Formula & Space group & Case & Functional & Remark & Result & experiment \\
\hline
Al3B5N4P4 & Cm, monoclinic & ε = -4.5% along [100], all other strain components zero & PBE+D3(BJ) & - & near-Fermi-level density of states (DOS, window half-width ≈ 0.4 eV) 0.136 states/eV per atom; E(ε) − E(0) 13.03 meV atom⁻¹; uniaxial stress (tension positive) -7.971 GPa & - \\
FeRu & Pm-3m, cubic & -1% (001) biaxial strain & PBEsol & - & near-Fermi-level density of states (DOS, window half-width ≈ 0.4 eV) 0.951 states/eV per atom; max. atomic spin moment m_s 2.436 μB; E(ε) − E(0) -0.402 meV atom⁻¹ & - \\
PdNi3GeSi & Pmma & at 3 GPa & PBE & - & near-Fermi-level density of states (DOS, window half-width ≈ 0.4 eV) 0.567 states/eV per atom & - \\
Al4Co2RhRu & Pmm2, orthorhombic & ε = +1.6% along [010], all other strain components zero & PBEsol & - & near-Fermi-level density of states (DOS, window half-width ≈ 0.4 eV) 0.414 states/eV per atom; E(ε) − E(0) 3.452 meV atom⁻¹; uniaxial stress (tension positive) 5.712 GPa & - \\
Hf5N6Ti & P4/mmm, tetragonal & [100] axis strained uniaxially by -1% & AM05 & - & near-Fermi-level density of states (DOS, window half-width ≈ 0.4 eV) 0.324 states/eV per atom; E(ε) − E(0) 1.259 meV atom⁻¹; uniaxial stress (tension positive) -3.891 GPa & - \\
AlCo8Ta3 & C2/m, monoclinic & under 1.5 GPa & LDA & - & near-Fermi-level density of states (DOS, window half-width ≈ 0.4 eV) 0.704 states/eV per atom & - \\
Mn3NPt & P-4m2, tetragonal & -3.6% (001) biaxial strain & PBEsol & - & near-Fermi-level density of states (DOS, window half-width ≈ 0.4 eV) 0.883 states/eV per atom; max. atomic spin moment m_s 2.427 μB; E(ε) − E(0) 37.25 meV atom⁻¹; mean in-plane stress σ_∥ (positive = tensile) -15.74 GPa & - \\
MoAl5 & R-3c & - & PBEsol & - & near-Fermi-level density of states (DOS, window half-width ≈ 0.4 eV) 0.251 states/eV per atom & - \\
Au2Ba3 & R-3, rhombohedral & under 1 GPa & PBEsol & - & near-Fermi-level density of states (DOS, window half-width ≈ 0.4 eV) 0.841 states/eV per atom & - \\
TiSn3S8 & Pm & +1.6% biaxial strain in the (001) plane & PBE+D3(BJ) & - & near-Fermi-level density of states (DOS, window half-width ≈ 0.4 eV) 0.139 states/eV per atom; E(ε) − E(0) 4.693 meV atom⁻¹; mean in-plane stress σ_∥ (positive = tensile) 2.177 GPa & - \\
NbS8TaW2 & P1, triclinic & -1% (100) biaxial strain & vdW-DF2 & doubtful: the average over energy may be far from the value at the Fermi level itself, and can even change the other way & near-Fermi-level density of states (DOS, window half-width ≈ 0.4 eV) 0.421 states/eV per atom & - \\
Fe & I4/mmm, tetragonal & - & WC & - & near-Fermi-level density of states (DOS, window half-width ≈ 0.4 eV) 1.324 states/eV per atom; max. atomic spin moment m_s 1.270 μB & Fe (γ (fcc), Fm-3m): ordered moment 0.7 μB (for Fe, approximate, metastable γ-Fe at low temperature) \\
Al2AsIn6N7 & Cm, monoclinic & strained +1.12% in shear between [001] and [010] & PBE & - & near-Fermi-level density of states (DOS, window half-width ≈ 0.4 eV) 0.059 states/eV per atom; E(ε) − E(0) 0.273 meV atom⁻¹; tangential stress 0.488 GPa & - \\
Li2Zn2GaSb & Pm & -2.4% biaxial strain in the (001) plane & r2SCAN+rVV10 & - & near-Fermi-level density of states (DOS, window half-width ≈ 0.4 eV) 0.142 states/eV per atom & - \\
Ti3C2Si & P63/mmc & - & PBE & - & near-Fermi-level density of states (DOS, window half-width ≈ 0.4 eV) 0.306 states/eV per atom & - \\
cubic perovskite MoO3Pb & - & - & r2SCAN & - & near-Fermi-level density of states (DOS, window half-width ≈ 0.4 eV) 0.424 states/eV per atom & - \\
Al2Mn2PbSi & P4mm, tetragonal & NSP calculation & LDA & - & near-Fermi-level density of states (DOS, window half-width ≈ 0.4 eV) 0.994 states/eV per atom; energy referenced to the solution from a ferromagnetic initial guess 43.96 meV per Mn atom & - \\
C5PbSi5Sn & P3m1, trigonal & under 1 GPa & rev-vdW-DF2 & doubtful & near-Fermi-level density of states (DOS, window half-width ≈ 0.4 eV) 0.132 states/eV per atom & - \\
spinel Co2CuSe4 & - & - & PBEsol & - & near-Fermi-level density of states (DOS, window half-width ≈ 0.4 eV) 0.422 states/eV per atom & - \\
NbO8Ti2V & Cmm2, orthorhombic & - & PBEsol & - & near-Fermi-level density of states (DOS, window half-width ≈ 0.4 eV) 0.392 states/eV per atom; near-E_F spin polarization 73.76 %; max. atomic spin moment m_s 1.147 μB & - \\
Sr3ZrRuO7 & I4mm & - & AM05 & doubtful: the run may have ended in a false, metastable or unconverged electronic or spin state & near-Fermi-level density of states (DOS, window half-width ≈ 0.4 eV) 0.416 states/eV per atom; max. atomic spin moment m_s 0.000 μB & - \\
MoNi2Ru & Pmmm, orthorhombic & lattice fixed to that of MoFeNi2 & PBEsol & - & near-Fermi-level density of states (DOS, window half-width ≈ 0.4 eV) 1.137 states/eV per atom & - \\
Cl10Sc7 & C2/m, monoclinic & -0.5% (001) biaxial strain & r2SCAN & - & near-Fermi-level density of states (DOS, window half-width ≈ 0.4 eV) 0.455 states/eV per atom & - \\
B5InP6 & Cm, monoclinic & - & PBE & - & near-Fermi-level density of states (DOS, window half-width ≈ 0.4 eV) 0.099 states/eV per atom & - \\